Calculated properties

Within optB86b-vdW on r2SCAN geometries, Co on Sc's site in Al3Sc (Pm-3m) (rich limits set by the pure elements or spontaneous vacancies, ignoring other compounds) (remark: not checked against measurements) is found to have a Co impurity formation energy in the Al-rich limit, referenced to bulk Co of 0.26 eV and a Co impurity formation energy in the Sc-rich limit, referenced to bulk Co of 2.18 eV.
An In atom (neighbours O at 2.08, 2.15, 2.19, 2.24 and 2.30 Å; nearest metal Zn at 3.08 Å; 2.65 Å from the defect) at interstitial H (charge +1; as a hydroxyl; nearest metals Zn at 2.4 Å, In at 2.6 Å, In at 2.7 Å, Zn at 2.9 Å and Zn at 3.0 Å) in a-InGaZnO4 (cooling rate 3 K/ps) was studied in LAK ΔSCF on r2SCAN geometries (remark: not checked against measurements; a learned potential made the glass; without the cell's charged background, about 0.2 eV higher per unit of positive charge), where its In 3d core-level binding energy shift relative to the In average in the defect-free film equals 0.51 eV.
the Σ77 (8-23)[11-2] symmetric tilt grain boundary in CsCl-type RhAl was studied in PBEsol (remark: not checked against measurements), where its interfacial work of separation equals 3.48 J m-2.
Within r2SCAN + one-dimensional multiphonon theory with HSE06 coupling, the selenium-vacancy pair (Se_Si–V_Si) in Si (total spin moment of 2 μB in the 0 charge state and 1 μB in the -1 charge state) (remark: the spin is unsure; one charge would lose its carrier to a band; from an extrapolated curve; other routes probably dominate; such values missed their lab check badly, and real capture can be far faster) is found to have a hole capture cross-section σp at 300 K via direct multiphonon emission, defect charge q = -1 before capture of 2.4e-23 cm².
interstitial O in amorphous In-Ga oxide (In:Ga = 2:1) (at a site where it rests at charge 0 as a peroxide ion, with O bonded to Ga at 1.90 Å, In at 2.28 Å, and O bonded to Ga at 1.89 Å, In at 2.48 Å, Fermi level at the conduction band minimum, against ½O2) was studied in HSE06 (relaxed in HSE06) (remark: a learned potential made the glass; not checked against measurements, and a related check on crystals missed; one site in one model; a lower form of another sort isn't counted; the glass itself moved as HSE06 relaxed it), where its charged-state formation energy (q = -1) equals 0.60 eV.
the reaction Mo((CH3)3CN)2(N(CH3)2)2* → Mo((CH3)3CN)2(CH3NCH2)(N(CH3)2)* + H* on Mo(110) precovered with 4.6 O per nm² (periodic surface cell of 1.75 square nanometres) was studied in r2SCAN+rVV10//rev-vdW-DF2 (remark: the same calculation in rev-vdW-DF2 missed its lab check on clean surfaces' barriers), where its activation energy (Ea) relative to the adsorbed reactant state equals 0.48 eV, its Ea,app (from the gas-phase reactant) equals -4.23 eV and its change in transition-state energy from the clean surface, with both energies relative to the gas equals 0.59 eV.
an M-phase (P21/c) ZrO2 (100) film with 6 layers of metal ions and vacuum on both sides (after adsorption of 2 NH3 per 28 Å² on each of the two surfaces) was studied in r2SCAN+rVV10 (remark: not checked against measurements), where its surface energy γ (mean of both faces, relative to the crystal and free NH3 at 0 K) equals 0.46 J m-2, its E_rel w.r.t. monoclinic P21/c bulk and NH3(g) at 0 K equals 132.4 meV per cation and its E_ads per NH3 on the clean slab (negative if exothermic) equals -1.289 eV.
the gas-phase oxidative addition of HCl to Mo(CO)5 to form MoHCl(CO)5 was studied in ωB97X-D3(BJ), where its q(Mo) (Hirshfeld, reactant 1) equals 0.27 e, its Cl–H interatomic distance for the bond undergoing reaction in the second reactant equals 1.28 angstrom, its BO_Mayer(Cl–H) of the reacting bond in reactant 2 equals 0.99 and its q_Hirshfeld(Cl) in reactant 2 equals -0.13 e.
Within HSE06, a calcium vacancy in fluorite CaF2 (global-minimum configuration found for each charge state) (remark: not checked against measurements) is found to have a variation in defect formation energy with Fermi level at the top of the valence band, charge state -2, isotropic volume change of -1.5% of 138 meV, a variation in defect formation energy with Fermi level at the top of the valence band, charge state -2, isotropic volume change of +1.5% of -147 meV, a change in defect formation energy at -2% biaxial strain in the (001) plane, most favorable orientation, charge state -2, Fermi level at the VBM of 120 meV, a change in defect formation energy at +2% biaxial strain in the (001) plane, most favorable orientation, charge state -2, Fermi level at the VBM of -546 meV, a formation enthalpy change of the defect in charge state -2 with uniaxial loading along [110] to -1% strain, preferred orientation, Fermi energy at the valence-band edge of 18 meV and a formation enthalpy change of the defect in charge state -2 with uniaxial loading along [110] to +1% strain, preferred orientation, Fermi energy at the valence-band edge of -66 meV.
The reaction O-H* + Ru(EtCp)(dmpd) → O-Ru(EtCp)* + Hdmpd (Ru(EtCp)(dmpd) = (2,4-dimethylpentadienyl)(ethylcyclopentadienyl)ruthenium) at a full inhibitor layer of bis(dimethylamino)dimethylsilane (bound by SiMe2(NMe2)2 + H* → SiC4H12N* + C2H7N; 0.7 per nm²) on methylated a-SiO2 representing SiOCH, with surface densities of 2.8 nm⁻² for Si-CH3 and 1.4 nm⁻² for OH (lateral cell area 1.45 nm², under 10 Pa of gas) was studied in transition-state theory on ωB97M-V//r2SCAN+rVV10 (remark: not checked against measurements; from a constrained structure, not a true saddle; one patch of a glass that a learned potential made; the slab may have a lower form; the top may be a constrained point on the way into the layer; with estimated vibrations), where its log10(net TOF / s⁻¹) at 150 °C, without competing reactions equals -15.4, its log10(net TOF / s⁻¹) at 250 °C, without competing reactions equals -12.6 and its log10(net TOF / s⁻¹) at 350 °C, without competing reactions equals -10.8.
The [1-100]-oriented open step edge on the (0001) face of hexagonal Ru (#194) (unreconstructed monolayer-high steps modeled by a (1 1 -2 11) vicinal slab with 7.4 Å terraces, mean value for the two steps that alternate) was studied in PBEsol (remark: the same calculation in r2SCAN+rVV10 missed its lab check), where its step energy per repeat unit along the edge equals 1225 meV and its step line energy equals 263.2 meV/Å.
Within HSE06, titanium at an interstitial site in 4H-SiC (#186) (4H polytype, charge 0, spin 1, about Cs symmetry, nucleus: Si with 4 C at 1.86 to 1.98 Å and 1 Ti at 2.45 Å, 2.45 Å from the atom with the most spin, mean of 2 alike) (remark: the ground state is unsure; the isotropic part lacks core polarization) is found to have an isotropic ²⁹Si hyperfine parameter A_iso of 13.6 MHz and a ²⁹Si anisotropic HFCC A_aniso (A∥ = A_iso + 2A_aniso) of 0.82 MHz.
Si–Si bond oxidation by H2O2 in water (SiH(GeH3)(SiH3)-SiH3 cluster model of SiGe) (concerted oxidation pathway, an alternative to the lowest one located, 3 additional explicit waters, etchant concentration 1 mol/L) was studied in ωB97M-V/SMD//B3LYP-D4 (remark: this method missed its lab check), where its Gibbs energy of activation at 25 °C taken as the largest increase from the reactants or any preceding minimum equals 142.2 kJ mol⁻¹.
An O atom (in H2O; bonded to 2 H, and to Ir of the surface; donating an H bond to O) of reacted H2O2 (split into H2O (on Ir) and O (on Ir)) on bare (111)-oriented iridium surface (coverage 0.98 × 10¹⁴ cm⁻²) was studied in r2SCAN ΔSCF on r2SCAN+rVV10 geometries (remark: not checked against measurements; other products may be lower), where its O 1s BE shift from O bonded to H and O in H2O2 vapor, with the adsorbate-free surface's WF added equals -2.09 eV, its initial-state part of the O 1s shift (relative to O bonded to H and O in gaseous H2O2, after adding the adsorbate-free surface's work function) equals 1.14 eV and its final-state (screening) part of the O 1s shift (relative to O bonded to H and O in gaseous H2O2, after adding the adsorbate-free surface's work function) equals -3.23 eV.
Within r2SCAN + T-matrix and Boltzmann transport, substitutional phosphorus on the boron site in zincblende BAs (charge state q = 0) (remark: this method missed its lab check; rough, as it's largely extrapolated to long waves; rough, as its electronic state depends on the k-points) is found to have a kL (300 K, defect conc. 1e21 cm⁻³) of 22.5 W/(m K).
Within r2SCAN, diffusion of interstitial cobalt in ferroelectric orthorhombic HfO2 (path: the lowest for long-range travel along one line, charge +3) (remark: a change of spin could lower the barrier; the supercell may bias an open shell's anisotropy; not checked against measurements) is found to have a ΔP_min, lowest principal value of the transition-state elastic dipole tensor less the orientational average of the ground-state one (P > 0 for expansion) of -11.6 eV, a middle principal value of the elastic dipole difference between the transition state and the orientational average of the ground state, positive for expansion of -5.3 eV and a highest principal value of the activation elastic dipole tensor (saddle point minus orientation-averaged ground state, positive for expansion) of 11.6 eV.
an O vacancy near the interface of amorphous HfO2 on amorphous InGaZnO4 (0.1 Å into the amorphous InGaZnO4 from interface 2, total charge 0, reaction: the O vacancy + H2 → 2 H on its cations) was studied in RPBE + transition-state theory with a kT/h prefactor (remark: one path at one site in one model; not checked against measurements), where its common logarithm of the zero-point-corrected back-reaction rate in s⁻¹ at 125 °C equals 10.9 and its common logarithm of the zero-point-corrected back-reaction rate in s⁻¹ at 400 °C equals 11.9.
Al-terminated θ-CuAl2(101) with a flat, clean surface (termination whose next layer down is (Al) at a depth of 1.19 Å, minimal surface unit cell) was studied in LAK + Boltzmann transport (remark: the same calculation in r2SCAN missed its lab check on pure metals), where its surface diffuseness 1 − p (0 = fully specular) equals 0.953, its resistivity size-effect coefficient per surface, Δρ × t, thick-film limit, average over current directions equals 14.56 μΩ cm nm, its Δρ·d per surface, thick-film limit, I ∥ [010] equals 16.10 μΩ cm nm, its Δρ·d per surface, thick-film limit, I ∥ [10-1] equals 13.02 μΩ cm nm, its drift-momentum loss fraction 1 − p on electron scattering, as calculated before relaxation (specular = 0) equals 0.997 and its resistivity increase due to surface scattering times film thickness, per surface, for thick films with specularity set to zero equals 15.29 μΩ cm nm.
the reaction Al(N(CH3)2)(C2H5)2* → Al(N(CH3)2)(C2H5)* + C2H5* on Al-terminated Al3Ta(110) was studied in harmonic transition-state theory on rev-vdW-DF2 (remark: this method missed its lab check on barriers; no saddle was found on the path), where its log10 of the rate constant of the forward reaction in s⁻¹ at 200 °C equals 12.1, its log10 of the rate constant of the forward reaction in s⁻¹ at 300 °C equals 12.4, its log10 of the rate constant of the forward reaction in s⁻¹ at 400 °C equals 12.7, its log10 kb (s⁻¹ per site, unit coverages) at 300 °C equals 11.5 and its log10 of the reaction probability per gas-surface collision at 300 °C equals 0.0.
hydroxylated α-Al2O3(0001) with 15.3 bridging OH/nm², after adsorption of 4.4 HF/nm² (in-plane supercell area: 1.37 nm2) was studied in r2SCAN+rVV10 (remark: a rebuilt layer, which a real surface needn't reach; from a provisional projection), where its mean ICOHP of the intact Al–O back bonds before modification, for surface Al bonded to 1 F of the added atoms equals -4.79 eV and its mean ICOHP of remaining aluminum–oxygen back bonds after the modification at surface Al attached to 1 added F equals -4.89 eV.
Within harmonic transition-state theory on optB88-vdW//rev-vdW-DF2, the reaction HF* → F* + H* on Al-terminated Al3Ti(110) (remark: the same calculation in rev-vdW-DF2 missed its lab check on barriers) is found to have a log10 of the rate constant of the forward reaction in s⁻¹ at 200 °C of 10.6, a log10 of the rate constant of the forward reaction in s⁻¹ at 300 °C of 10.7, a log10 of the rate constant of the forward reaction in s⁻¹ at 400 °C of 10.8, a log10 kb (s⁻¹ per site, unit coverages) at 300 °C of -0.6 and a log10 of the reaction probability per gas-surface collision at 300 °C of -0.5.
cation-deficient wurtzite GaN with 2.08% of cation sites vacant to compensate Zr on 6.25% of cation sites (fully relaxed, one Ga44Zr3N48 SQS, uniform switching through the layered hexagonal (P6_3/mmc) structure) was studied in r2SCAN+rVV10 (remark: not checked against measurements), where its polarization reversal barrier equals 380.7 meV per formula unit, its energy difference between the reversed and initial states at fixed dopant positions equals 2.0 meV per formula unit and its spontaneous polarization Ps (half the switched charge along c) equals 127.9 μC cm⁻².
a perovskite SrTiO3 supercell of 4 formula units with 1 Ti replaced by In and another 1 by Nb (most favorable arrangement found, cell and ions relaxed, space group P1, pseudo-cubic axes with a ≤ b ≤ c, monodomain fixed-strain response at 0 K) was studied in r2SCAN+rVV10 with PBEsol's Born charges and ε∞ (remark: this method missed its lab check; functionals disagree on how polar it is; seems to include a switch that may be irreversible; the cell is polar, so this may be a frozen ferroelectric's response; omits the quantum motion that keeps real SrTiO3 non-polar), where its dielectric constant along c between fields of ±1 MV/cm equals 123, its P(1 MV/cm) − P(0) along c in the stiffer sense equals 6.84 μC cm⁻², its stored energy density at 1 MV/cm along c (stiffer field polarity) equals 2.90 J/cm³, its P(1 MV/cm) − P(0) along c in the softer sense equals 14.71 μC cm⁻² and its dielectric energy storage density at 1 MV/cm along the more polarizable of the +c and −c directions equals 5.10 J/cm³.
Within rev-vdW-DF2, (CH3)2NNH2 adsorbed on W(110) is found to have a shortest N–W bond length between adsorbate and surface of 2.27 angstrom, a longest intra-adsorbate C-N bond length of 1.49 angstrom and an intra-adsorbate N–N bond length of 1.49 angstrom.
the aqueous conversion of [Cu(HO2)(OH)(H2O)3] (square pyramidal, doublet, ligand bound by 1 O, protonated at O) to [Cu(O2)(H2O)] (linear, doublet, ligand bound by 1 O) (balanced by liquid water; ligand, in any protonation state: peroxide) was studied in LC-ωPBE-D3(BJ)/SMD//B3LYP-D4 with no outer waters (remark: not checked against measurements), where its change in standard Gibbs free energy at 25 °C equals -27.0 kJ mol⁻¹.
the B20 CoSi(001) homojunction at an interfacial O coverage of 15.6 atoms nm⁻² (bottom-up layer sequence, 0° between close-packed rows) was studied in PBEsol + Landauer transport (remark: the same calculation in r2SCAN missed its lab check on sharp joins of pure metals; an idealized interface; sensitive to the cell, as the crystal has few channels; may not be converged; its magnetic state is unsure; a lower structure may exist), where its specific resistance, ↑ spin channel only equals 192 fΩ m² and its RA_↓ equals 284 fΩ m².
an isolated GaN(0001) slab of 6 cation planes built from the P6_3mc wurtzite phase ((2×2) surface cell, NH2⁻ on the positive face and H⁺ on the negative face, 3 of each added per 35 Å²) was studied in one-shot HSE06 on r2SCAN+rVV10 orbitals and geometries (remark: not checked against measurements), where its surface energy γ (mean of both faces, relative to the crystal and free NH3 at 0 K) equals 0.47 J m-2 and its total energy minus the energies of bulk wurtzite (B4, P63mc) and isolated NH3 at 0 K equals 85.6 meV per cation.
Within PBEsol on HSE06 geometries, Sn on Ga's site with added H (charge +2; 3.1 Å into the amorphous InGaZnO4 from the interface; nearest its centre are O at 1.0 Å, H at 1.4 Å and Sn at 1.4 Å) in a stack of amorphous InGaZnO4 with an amorphous SiO2 overlayer (remark: atoms' shifts narrowly missed their lab check; one small model of the interface) is found to have an initial-state shift in the 1s binding energy of one oxygen atom caused by the defect centered 3.1 Å away of 0.97 eV, a change in O 1s binding energy on introducing the defect (initial-state model, 2-atom average at 3.3 Å from the defect centre) of 0.49 eV, an initial-state shift in the 2p binding energy of one zinc atom caused by the defect centered 3.4 Å away of 0.66 eV, an initial-state shift in the 1s binding energy of one oxygen atom caused by the defect centered 3.4 Å away of 0.34 eV, an initial-state shift in the 2p binding energy of one gallium atom caused by the defect centered 3.4 Å away of 0.82 eV and an initial-state shift in the 2p binding energy of one zinc atom caused by the defect centered 3.5 Å away of 0.39 eV.
Within rev-vdW-DF2, the reaction chain-C6* → CCCCC* + C* on Al-terminated γ-TiAl(110) (chain-C6: a chain of bare carbon atoms) (remark: this method missed its lab check; the surface itself rearranges; a much lower path may exist) is found to have an activation energy (Ea) relative to the adsorbed reactant state of 1.37 eV.
the reaction RhF6(g) + 5/2 SiH2Cl2(g) → RhSi(s) + 3/2 SiF4(g) + 5 HCl(g) was studied in ωB97M-V with measured sublimation enthalpies and rev-vdW-DF2's formation energy of the solid (remark: this method missed its lab check), where its ΔrH(298 K) equals -16.35 eV.
the elementary step Mo(NH2)Br4* → Mo(HBr)(NH)Br3* on β-Mo2N(001) with Mo/N termination was studied in RPBE//rev-vdW-DF2 (remark: this method puts whole depositions too far uphill), where its ΔE_rxn (species adsorbed separately) equals 1.43 eV.
B at the coincidence interface of Ru(0001) with β-Si3N4(0001) (minimum-energy site, areal solute density 1/1.58 nm⁻², commensurate 25:3 surface cells, θ = 30°, ε(Si3N4) = 2.6%, 2.6%) was studied in r2SCAN (remark: an idealized interface, with no sites tried inside the Si3N4), where its smallest B-N spacing around the B solute equals 1.43 angstrom, its Q_Bader(B solute) equals 0.79 e and its B solute Voronoi volume equals 10.9 Å³.